Relaxed structures from a DFT study of P on C's site at the C core of the 90° Shockley partial in SiC (F-43m)

They can include metastable forms and reference structures, such as a clean host or a free molecule. Learned potentials proposed many of the starting structures, and made any amorphous part.

The defect in the dipole's cell (C287PSi288, charge -1), relaxed in r2SCAN:
576
Lattice="15.0888 -15.1411 0.0158 16.9147 15.1411 -0.0209 0 0 12.3218" pbc="T T T"
C 8.439 -7.886 0.012
C 13.822 -7.883 0.007
C 19.133 -7.872 0.008
Si 15.607 -7.253 0.009
Si 20.901 -7.257 0.007
C 15.638 -5.365 0.012
C 20.914 -5.393 0.016
Si 22.681 -4.806 0.026
Si 6.599 -4.695 0.008
Si 12.085 -4.717 0.004
Si 17.426 -4.732 0.012
C 22.716 -2.942 0.043
C 6.525 -2.803 0.004
C 12.186 -2.826 0.006
C 17.517 -2.848 0.018
Si 2.881 -2.195 0.006
Si 14.024 -2.2 0.01
Si 19.313 -2.21 0.011
C 2.627 -0.307 0.029
C 14.275 -0.318 0.012
C 19.502 -0.326 0.033
Si 16.074 0.319 0.006
Si 6.053 0.362 0.016
C 16.268 2.208 0.009
C 21.643 2.167 0.016
C 27.276 2.165 -0.003
C 11.067 2.345 -0.002
Si 23.508 2.724 0.039
Si 18.074 2.838 0.009
Si 12.821 2.895 0.006
C 18.149 4.732 0.007
C 23.541 4.669 0.016
C 12.866 4.761 0.008
Si 25.343 5.322 -0.005
Si 14.629 5.375 0.005
Si 19.946 5.353 0.008
C 9.341 7.242 -0.002
C 14.638 7.252 0.002
C 19.965 7.254 0.001
Si 11.107 7.848 0.015
Si 16.402 7.886 -0.003
Si 21.754 7.887 0.001
C 11.088 9.71 0.034
C 16.368 9.773 -0.011
C 21.731 9.79 -0.008
Si 12.835 10.351 -0.006
Si 18.131 10.409 -0.013
Si 24.481 -2.492 0.087
Si 10.907 0.5 0.144
P 25.076 -0.426 0.591
Si 8.809 0.506 1.17
C 26.761 -0.484 1.36
C 13.064 -12.933 1.539
Si 14.823 -12.293 1.546
C 14.742 -10.404 1.547
C 20.031 -10.366 1.533
Si 11.13 -9.804 1.547
Si 16.508 -9.769 1.548
C 11.127 -7.887 1.545
C 16.49 -7.884 1.549
C 21.776 -7.883 1.543
Si 12.927 -7.254 1.549
Si 18.26 -7.249 1.549
C 7.548 -5.297 1.545
Si 9.364 -4.662 1.508
C 9.406 -2.733 1.451
Si 26.997 -2.352 1.543
Si 11.331 -2.153 1.532
Si 18.678 0.314 1.549
Si 30.216 0.314 1.509
C 3.264 2.23 1.532
C 13.64 2.215 1.548
C 8.445 2.32 1.47
Si 26.272 2.728 1.546
Si 4.984 2.906 1.517
Si 10.197 2.946 1.529
C 15.492 4.734 1.546
C 26.239 4.666 1.534
C 10.219 4.794 1.542
Si 6.697 5.404 1.512
Si 11.99 5.377 1.546
Si 17.273 5.366 1.546
C 17.291 7.259 1.54
C 22.664 7.253 1.543
Si 13.752 7.868 1.543
Si 19.071 7.891 1.539
C 13.723 9.743 1.538
C 19.043 9.788 1.531
Si 15.47 10.392 1.529
Si 20.822 10.431 1.53
C 15.387 12.278 1.515
Si 17.124 12.93 1.518
C 16.919 14.821 1.517
Si 23.548 -7.295 1.554
Si 7.541 -7.232 1.554
C 12.96 -5.354 1.551
C 18.285 -5.37 1.553
C 23.544 -5.45 1.563
Si 25.3 -4.852 1.62
Si 20.059 -4.752 1.555
Si 14.765 -4.731 1.553
C 20.13 -2.871 1.558
C 3.829 -2.812 1.551
C 14.862 -2.84 1.56
Si 21.901 -2.275 1.571
Si 16.675 -2.204 1.556
Si 5.613 -2.143 1.566
C 22.061 -0.381 1.562
C 5.343 -0.256 1.613
C 11.745 -0.302 1.595
C 16.872 -0.318 1.564
Si 3.489 0.345 1.562
Si 13.488 0.324 1.569
C 18.933 2.205 1.558
Si 15.419 2.846 1.551
Si 20.771 2.813 1.554
C 20.835 4.718 1.555
Si 22.646 5.327 1.557
C 11.992 7.238 1.552
C 25.275 -3.002 1.69
C 24.351 2.137 1.66
Si 23.718 0.319 2.047
C 9.085 -0.278 2.896
Si 8.597 -2.104 3.023
C 29.335 -0.334 3.012
Si 27.49 0.277 2.964
Si 7.577 2.949 3.018
C 7.58 4.802 3.047
Si 14.487 12.913 3.048
C 15.723 -12.925 3.086
Si 17.47 -12.284 3.092
C 12.055 -10.417 3.084
C 17.398 -10.4 3.088
Si 13.837 -9.779 3.086
Si 19.151 -9.757 3.084
C 8.439 -7.88 3.092
C 13.823 -7.886 3.087
C 19.132 -7.887 3.088
Si 15.607 -7.255 3.089
Si 20.896 -7.271 3.086
Si 10.234 -7.23 3.082
C 15.64 -5.367 3.091
C 20.901 -5.415 3.093
C 10.253 -5.303 3.072
Si 22.668 -4.844 3.097
Si 12.076 -4.705 3.091
Si 17.425 -4.735 3.093
Si 6.651 -4.637 3.091
C 22.665 -3.018 3.1
C 27.871 -2.915 3.087
C 12.154 -2.807 3.103
C 17.517 -2.85 3.096
C 6.647 -2.669 3.091
Si 2.875 -2.197 3.085
Si 14.011 -2.193 3.103
Si 19.305 -2.226 3.097
C 2.639 -0.306 3.086
C 14.266 -0.31 3.131
C 19.481 -0.337 3.1
Si 0.843 0.324 3.069
Si 10.856 0.345 3.098
Si 16.067 0.324 3.114
Si 21.258 0.259 3.089
C 11.01 2.235 3.065
C 16.268 2.212 3.096
C 21.64 2.157 3.118
C 27.261 2.168 3.051
C 5.822 2.353 3.07
Si 12.786 2.85 3.083
Si 18.07 2.845 3.094
Si 29.046 2.826 3.052
C 12.846 4.729 3.085
C 18.151 4.74 3.089
C 23.536 4.705 3.127
Si 25.349 5.333 3.082
Si 9.343 5.399 3.078
Si 14.618 5.358 3.085
Si 19.949 5.363 3.09
C 9.341 7.25 3.086
C 14.632 7.239 3.082
C 19.973 7.269 3.081
Si 11.113 7.838 3.098
Si 16.398 7.88 3.079
Si 21.768 7.907 3.08
C 11.102 9.688 3.118
C 16.367 9.767 3.07
C 21.762 9.831 3.071
Si 12.839 10.348 3.084
Si 18.129 10.406 3.069
C 18.037 12.295 3.059
Si 24.343 -2.342 3.247
Si 6.017 0.503 3.216
Si 23.52 2.795 3.19
C 23.777 -0.503 3.786
Si 8.105 0.512 4.254
C 22.258 -0.501 4.464
C 26.763 -0.381 4.488
C 13.05 -12.936 4.614
Si 14.816 -12.298 4.624
C 14.738 -10.407 4.627
C 20.031 -10.361 4.634
Si 11.151 -9.778 4.625
Si 16.506 -9.771 4.629
C 11.14 -7.871 4.621
C 16.489 -7.886 4.629
C 21.779 -7.878 4.626
Si 18.259 -7.252 4.628
Si 23.549 -7.281 4.641
Si 7.54 -7.229 4.634
Si 12.935 -7.247 4.626
C 12.968 -5.352 4.626
C 18.284 -5.375 4.633
C 23.548 -5.428 4.646
C 7.547 -5.299 4.631
Si 20.059 -4.764 4.634
Si 9.361 -4.663 4.624
Si 14.772 -4.729 4.632
C 20.124 -2.894 4.637
C 3.812 -2.83 4.62
C 14.875 -2.842 4.636
C 9.398 -2.735 4.622
Si 21.895 -2.332 4.633
Si 26.971 -2.275 4.604
Si 16.688 -2.204 4.639
Si 5.578 -2.144 4.628
C 16.908 -0.318 4.646
Si 3.427 0.337 4.646
Si 18.707 0.316 4.644
Si 30.188 0.31 4.568
C 3.257 2.231 4.622
C 13.626 2.219 4.631
C 18.932 2.208 4.636
C 8.436 2.322 4.554
Si 15.414 2.846 4.632
Si 20.762 2.822 4.643
Si 26.346 2.813 4.623
Si 4.98 2.913 4.622
Si 10.192 2.901 4.604
C 15.488 4.734 4.628
C 20.831 4.726 4.633
C 26.282 4.718 4.612
C 10.215 4.766 4.614
Si 6.7 5.404 4.598
Si 11.985 5.363 4.627
Si 17.27 5.366 4.628
Si 22.637 5.355 4.647
C 11.993 7.223 4.631
C 17.289 7.256 4.621
C 22.659 7.27 4.627
Si 13.752 7.86 4.623
Si 19.069 7.888 4.62
C 13.728 9.732 4.616
C 19.039 9.781 4.611
Si 15.471 10.392 4.608
Si 20.816 10.423 4.61
C 15.387 12.282 4.591
Si 17.124 12.931 4.596
C 16.916 14.824 4.582
Si 25.307 -4.831 4.665
C 25.288 -2.979 4.694
Si 11.287 -2.155 4.658
C 5.169 -0.282 4.683
C 11.558 -0.27 4.705
Si 13.418 0.338 4.663
C 24.564 2.157 4.714
Si 25.015 0.264 4.907
C 7.826 -0.283 5.963
Si 27.586 0.257 6.039
C 27.865 -2.926 6.136
Si 8.318 -2.137 6.096
C 19.61 -0.334 6.133
C 29.383 -0.341 6.107
Si 21.49 0.262 6.107
C 21.68 2.165 6.149
C 27.276 2.156 6.143
C 5.874 2.258 6.146
Si 29.048 2.828 6.144
Si 7.587 2.937 6.106
C 7.578 4.792 6.133
Si 12.835 10.348 6.149
C 18.039 12.298 6.141
Si 14.483 12.904 6.127
C 15.715 -12.925 6.167
Si 17.462 -12.282 6.172
C 12.057 -10.414 6.166
C 17.397 -10.395 6.17
Si 13.838 -9.777 6.169
Si 19.15 -9.738 6.166
C 8.441 -7.878 6.173
C 13.824 -7.882 6.168
C 19.138 -7.866 6.169
Si 15.609 -7.252 6.171
Si 10.239 -7.24 6.163
Si 20.908 -7.247 6.168
C 15.644 -5.362 6.173
C 20.93 -5.377 6.175
C 10.269 -5.327 6.152
Si 22.705 -4.777 6.19
Si 6.599 -4.693 6.17
Si 12.087 -4.715 6.166
Si 17.433 -4.73 6.175
C 22.76 -2.898 6.189
C 6.525 -2.802 6.167
C 12.188 -2.824 6.168
C 17.534 -2.843 6.177
Si 2.881 -2.194 6.169
Si 14.026 -2.198 6.175
Si 19.336 -2.216 6.178
C 2.627 -0.307 6.192
C 14.277 -0.315 6.178
Si 0.825 0.323 6.163
Si 16.077 0.323 6.176
Si 6.054 0.363 6.179
C 16.268 2.212 6.173
C 11.066 2.345 6.16
Si 18.073 2.842 6.176
Si 23.539 2.767 6.204
Si 12.819 2.896 6.169
C 18.148 4.735 6.17
C 23.543 4.695 6.174
C 12.866 4.76 6.17
Si 25.349 5.334 6.157
Si 9.344 5.389 6.153
Si 14.628 5.376 6.169
Si 19.946 5.355 6.173
C 9.34 7.243 6.162
C 14.638 7.252 6.166
C 19.964 7.256 6.164
Si 11.11 7.84 6.169
Si 16.402 7.887 6.161
Si 21.752 7.893 6.165
C 11.095 9.693 6.179
C 16.369 9.773 6.152
C 21.73 9.794 6.154
Si 18.131 10.409 6.15
Si 24.54 -2.328 6.285
Si 10.905 0.501 6.308
C 25.096 -0.508 6.63
Si 8.809 0.507 7.333
C 26.622 -0.508 7.405
C 9.406 -2.732 7.612
C 8.445 2.32 7.632
C 13.057 -12.937 7.697
Si 14.816 -12.296 7.707
C 14.74 -10.405 7.708
C 20.032 -10.363 7.695
Si 11.13 -9.806 7.707
Si 16.508 -9.768 7.71
C 11.13 -7.886 7.705
C 16.493 -7.882 7.71
C 21.776 -7.877 7.705
Si 12.929 -7.254 7.71
Si 23.545 -7.284 7.717
Si 7.542 -7.23 7.716
Si 18.265 -7.243 7.711
C 12.964 -5.353 7.712
C 18.297 -5.363 7.714
C 23.543 -5.437 7.727
C 7.548 -5.296 7.706
Si 25.305 -4.861 7.748
Si 9.365 -4.661 7.67
Si 14.771 -4.728 7.714
Si 20.076 -4.737 7.718
C 20.163 -2.858 7.717
C 3.829 -2.812 7.714
C 14.873 -2.837 7.719
Si 26.973 -2.338 7.676
Si 11.333 -2.152 7.694
Si 16.695 -2.202 7.718
Si 21.95 -2.24 7.735
Si 5.612 -2.143 7.728
C 22.19 -0.36 7.686
C 16.922 -0.317 7.707
Si 3.489 0.346 7.723
Si 13.489 0.327 7.732
Si 18.762 0.308 7.698
Si 30.18 0.308 7.662
C 3.264 2.231 7.694
C 13.64 2.218 7.711
C 18.954 2.201 7.706
Si 26.263 2.723 7.689
Si 15.42 2.849 7.714
Si 20.795 2.797 7.717
Si 4.984 2.908 7.679
Si 10.196 2.947 7.691
C 15.492 4.736 7.71
C 20.843 4.711 7.708
C 26.246 4.669 7.688
C 10.218 4.794 7.703
Si 22.649 5.334 7.72
Si 6.697 5.409 7.673
Si 11.989 5.377 7.707
Si 17.273 5.367 7.709
C 11.992 7.236 7.711
C 17.29 7.259 7.703
C 22.664 7.259 7.704
Si 13.749 7.871 7.704
Si 19.07 7.891 7.702
C 13.719 9.747 7.698
C 19.043 9.788 7.694
Si 15.466 10.395 7.689
Si 20.822 10.432 7.694
C 15.379 12.279 7.673
Si 17.115 12.931 7.677
C 16.899 14.822 7.672
C 25.298 -3.05 7.788
C 5.343 -0.255 7.775
C 11.746 -0.301 7.758
C 24.385 2.127 7.761
Si 24.001 0.233 7.893
C 9.085 -0.277 9.057
Si 27.373 0.234 9.097
C 15.719 -12.925 9.245
C 12.048 -10.428 9.244
C 17.398 -10.398 9.249
Si 13.832 -9.785 9.246
Si 19.153 -9.752 9.245
C 13.822 -7.889 9.248
C 19.137 -7.879 9.249
Si 15.608 -7.255 9.25
Si 20.902 -7.254 9.248
Si 10.235 -7.232 9.242
C 10.254 -5.303 9.232
C 27.853 -2.903 9.241
Si 2.871 -2.197 9.245
Si 8.597 -2.104 9.184
C 2.633 -0.306 9.244
C 19.554 -0.33 9.241
C 29.296 -0.338 9.158
Si 0.833 0.323 9.224
C 11.01 2.236 9.227
C 27.236 2.15 9.204
C 5.822 2.354 9.231
Si 18.084 2.836 9.25
Si 29.026 2.806 9.21
Si 12.786 2.852 9.244
Si 7.577 2.951 9.18
C 12.845 4.732 9.248
C 18.156 4.735 9.246
C 7.579 4.804 9.207
Si 25.349 5.327 9.236
Si 9.342 5.401 9.238
Si 14.617 5.361 9.247
Si 19.955 5.356 9.248
C 14.63 7.243 9.244
C 9.339 7.252 9.245
C 19.975 7.265 9.24
Si 16.397 7.881 9.241
Si 21.77 7.905 9.242
C 16.363 9.769 9.231
C 21.762 9.83 9.233
Si 12.829 10.359 9.24
Si 18.126 10.406 9.23
C 18.032 12.295 9.219
Si 14.47 12.919 9.202
Si 17.467 -12.283 9.252
C 8.441 -7.883 9.252
C 15.644 -5.366 9.251
C 20.915 -5.394 9.257
Si 22.681 -4.789 9.264
Si 12.078 -4.705 9.251
Si 17.434 -4.729 9.254
Si 6.651 -4.638 9.253
C 22.719 -2.947 9.273
C 12.158 -2.807 9.263
C 17.535 -2.845 9.255
C 6.646 -2.669 9.252
Si 24.462 -2.322 9.317
Si 14.018 -2.192 9.26
Si 19.338 -2.211 9.263
C 14.281 -0.309 9.283
Si 10.857 0.346 9.258
Si 16.092 0.321 9.262
Si 21.415 0.255 9.301
C 16.277 2.211 9.251
C 21.665 2.168 9.275
Si 23.525 2.762 9.301
C 23.543 4.69 9.27
Si 11.111 7.839 9.255
C 11.099 9.684 9.266
C 24.524 -0.55 9.374
Si 6.017 0.504 9.377
Si 8.105 0.513 10.415
Si 30.173 0.305 10.713
C 8.436 2.322 10.714
C 16.909 14.825 10.737
C 13.041 -12.94 10.775
Si 14.809 -12.301 10.784
C 14.735 -10.41 10.788
C 20.03 -10.361 10.794
Si 11.148 -9.783 10.784
Si 16.504 -9.773 10.789
C 11.138 -7.874 10.782
C 16.488 -7.887 10.79
C 21.778 -7.877 10.787
Si 23.546 -7.278 10.798
Si 7.541 -7.235 10.793
Si 12.933 -7.249 10.786
Si 18.258 -7.249 10.789
C 12.968 -5.354 10.786
C 18.284 -5.375 10.795
C 23.545 -5.426 10.807
C 7.548 -5.302 10.791
Si 25.31 -4.844 10.816
Si 9.361 -4.665 10.784
Si 14.772 -4.73 10.791
Si 20.059 -4.748 10.796
C 25.299 -3.006 10.842
C 20.136 -2.89 10.806
C 3.811 -2.831 10.78
C 14.876 -2.843 10.793
C 9.398 -2.736 10.782
Si 26.975 -2.266 10.779
Si 11.289 -2.156 10.817
Si 16.692 -2.204 10.793
Si 21.915 -2.237 10.81
Si 5.577 -2.145 10.788
C 22.06 -0.445 10.836
C 26.839 -0.375 10.75
C 5.167 -0.282 10.842
C 16.916 -0.321 10.795
Si 3.424 0.336 10.804
Si 13.425 0.337 10.817
Si 18.73 0.306 10.791
Si 24.998 0.313 10.787
C 3.256 2.23 10.781
C 13.63 2.219 10.789
C 18.94 2.202 10.793
C 24.543 2.163 10.832
Si 15.419 2.843 10.788
Si 20.771 2.812 10.799
Si 26.338 2.806 10.775
Si 4.979 2.913 10.782
Si 10.192 2.902 10.764
C 15.49 4.732 10.787
C 20.834 4.722 10.792
C 26.279 4.712 10.775
C 10.215 4.767 10.773
Si 22.643 5.334 10.799
Si 6.699 5.405 10.758
Si 11.984 5.368 10.789
Si 17.273 5.362 10.785
C 11.989 7.232 10.796
C 17.289 7.255 10.78
C 22.662 7.258 10.786
Si 13.749 7.866 10.784
Si 19.069 7.885 10.779
C 13.721 9.74 10.777
C 19.039 9.78 10.77
Si 15.466 10.396 10.768
Si 20.816 10.422 10.771
C 15.379 12.285 10.751
Si 17.118 12.932 10.754
C 11.563 -0.271 10.862
C 7.825 -0.284 12.123
Si 27.657 0.284 12.233
C 15.713 -12.927 12.327
Si 17.46 -12.284 12.331
C 12.057 -10.41 12.328
C 17.395 -10.398 12.33
Si 13.838 -9.776 12.329
Si 19.147 -9.742 12.327
Si 10.237 -7.244 12.323
C 10.267 -5.331 12.312
C 27.864 -2.922 12.315
Si 8.318 -2.138 12.255
C 29.426 -0.338 12.287
Si 0.825 0.322 12.319
Si 21.355 0.262 12.296
C 5.874 2.258 12.306
Si 29.05 2.836 12.309
Si 7.587 2.937 12.266
C 7.578 4.792 12.292
Si 9.344 5.389 12.312
C 18.039 12.298 12.3
Si 14.49 12.907 12.295
